Crystal & Symmetry & System & Functional & Remark & Result & observed \\
\hline
Cd$_3$SnSeTe$_3$ & R3m & - & PET-OMAD-S (machine-learned potential) & without LO-TO splitting & highest zone-center phonon frequency 163 cm⁻¹ & - \\
Ag$_2$Li$_2$ZrO$_4$ & C2/m & - & r2SCAN+D3(BJ)-ATM & - & mean electron effective mass 0.46 electron masses & - \\
CsGaAsH & P3m1 & - & PET-OMat-S (machine-learned potential) & - & lowest optical phonon at the zone centre (negative if imaginary) 58.16 cm⁻¹ & - \\
GaAlNSb & Cc & - & DD-RSH-CAM & - & calculated smallest direct gap 1.151 eV & - \\
Pd$_5$Sn & R32 & - & PBEsol+DMFT & - & largest lasting moment of a d shell in the paramagnet 0.025 μB; largest instantaneous moment of a d shell 0.668 μB; mass enhancement of the quasiparticles 1.063 & - \\
MgNi$_3$Ag$_2$ & P$\bar{3}$m1 & - & MS0 & - & density of states within about 0.2 eV of the Fermi level 0.645 states/eV per atom & - \\
SrMgZn & P4/nmm & - & r2SCAN & - & formation energy -0.17 eV per atom & - \\
3R delafossite YCuO$_2$ & - & uniaxial strain ∥ [11$\bar{2}$0]: +1% & HISS & - & calculated band gap 4.46 eV & unstrained YCuO2 (phase not stated): optical gap = 3.5 eV \\
Fr2Cs3HBr4 & Cm & - & optPBE-vdW & - & formation energy -1.67 eV per atom & - \\
ordered Fe$_3$Al$_{0.5}$Ga$_{0.5}$Si$_2$ & I4/mmm & - & PBEsol & - & density of states within about 0.4 eV of the Fermi level 0.634 states/eV per atom; shear modulus (Hill average) 139.4 GPa; Young's modulus (Hill average) 350.5 GPa; highest zone-centre vibration of the computed cell 436.8 cm⁻¹; energy of mixing from Fe3AlSi2 and Fe3GaSi2 in the P4/mmm structure -1.261 meV/atom; Poisson's ratio (Hill average) 0.257 & - \\
Sr$_2$Fe$_2$OSe$_2$F$_2$ & I4/mmm & pressure: 12 GPa & PET-OMat-S (machine-learned potential) & - & lowest optical phonon at the zone centre (negative if imaginary) 101.1 cm⁻¹ & - \\
TiPS & P4/nmm & - & HSE06 & - & density of states within about 0.2 eV of the Fermi level 0.334 states/eV per atom & - \\
Sc$_3$VO$_4$Br$_4$ & Fmm2 & - & HSE06+D3(BJ) & - & lowest optical phonon at the zone centre (negative if imaginary) 51.50 cm⁻¹ & - \\
Co$_2$AuCu & P4/mmm & - & PET-OMat-S (machine-learned potential) & - & formation energy 0.20 eV per atom & - \\
MgAl2O4 spinel & Fd-3m & +1% uniaxial strain along [110] & PBEsol & - & static dielectric constant 8.4 & unstrained MgAl2O4 (spinel, Fd-3m): static permittivity = 8.6 (ceramic, plasma-sprayed free-standing coating, at 10 kHz) \\
BeMgZn$_2$Te$_4$ & P$\bar{4}$2m & - & PBEsol+U+D3(BJ)-ATM & - & static dielectric constant 9.7 & - \\
FeS & P6$_3$/mmc & - & PET-OMat-S (machine-learned potential) & without LO-TO splitting & highest zone-center phonon frequency 297 cm⁻¹ & - \\
AgGaSnSe$_4$ & I$\bar{4}$ & - & r2SCAN & - & static dielectric constant 10.4 & - \\
W$_2$IrRh & Cmmm & - & OFR2 & - & density of states within about 0.2 eV of the Fermi level 0.479 states/eV per atom; mean Fermi velocity 6.749 10⁵ m/s & - \\
ordered Mg$_{0.5}$Zn$_{0.5}$O & P4/mmm & - & GW (G0W0 from r2SCAN) & - & calculated band gap 3.90 eV & Mg0.5Zn0.5O (alloy): band gap = 4.5 eV (film, metastable solid solution) \\
Zr$_3$IrCoNiAl$_3$ & P$\bar{6}$ & - & PET-OMat-S (machine-learned potential) & - & shear modulus (Hill average) 62.48 GPa; Young's modulus (Hill average) 163.5 GPa; elastic constant C11 217.6 GPa; elastic constant C12 86.83 GPa; elastic constant C13 124.1 GPa; elastic constant C33 173.9 GPa & - \\
Cs3RbS2 & P-4m2 & - & r2SCAN & - & calculated smallest direct gap 2.301 eV & - \\
BaLaTe$_2$ & C2/m & - & HSEsol & - & calculated band gap 0.00 eV & - \\
K$_2$HgGeSe$_4$ & I$\bar{4}$2m & - & PBEsol & - & calculated smallest direct gap 1.478 eV & - \\
Ruddlesden-Popper Ba$_2$ZrO$_4$ & I4/mmm & - & HSE06 & - & calculated smallest direct gap 4.761 eV & - \\
B20 NiSi & P213 & - & HSE06 & - & lowest optical phonon at the zone centre (negative if imaginary) 107.5 cm⁻¹ & - \\
CuAu-type CuGaSe$_2$ & - & - & PET-OMAD-S (machine-learned potential) & without LO-TO splitting & highest zone-center phonon frequency 253 cm⁻¹ & CuGaSe2 (chalcopyrite, I-42d): highest zone-centre phonon = 273 cm⁻¹ (single crystal, E mode, Raman) \\
Ga$_2$Al$_3$N$_3$P$_2$ & R3m & pressure: 2.5 GPa & r2SCAN & - & lattice constant a 3.376 Å; lattice constant c 42.39 Å; density 3.861 g/cm³; mean distance to the nearest neighbour 1.992 Å; shortest distance from P to its first shell of neighbours 2.217 Å; longest distance from P to its first shell of neighbours 2.332 Å & - \\
SbNbO$_4$ & Cmc2$_1$ & biaxially strained by +1.6% in the (001) plane & r2SCAN & - & lowest optical phonon at the zone centre (negative if imaginary) 49.63 cm⁻¹ & - \\
L12 MnNi$_3$ & Pm$\bar{3}$m & - & revTPSS & - & density of states within about 0.2 eV of the Fermi level 0.831 states/eV per atom; mean Fermi velocity 2.740 10⁵ m/s; spin polarisation near the Fermi level 5.60 %; largest spin moment on one atom 3.204 μB & ordered moment = 3.18 μB (powder, for Mn, ordered, W = 0.905, neutron diffraction) \\
wurtzite AlAs & - & - & RPA@r2SCAN & - & energy relative to the zinc blende structure 5.05 meV/atom & - \\
ordered Sr$_{0.5}$Ca$_{0.5}$CO$_3$ & R$\bar{3}$ & - & SCAN+rVV10 & doubtful & mean electron effective mass 0.79 electron masses & - \\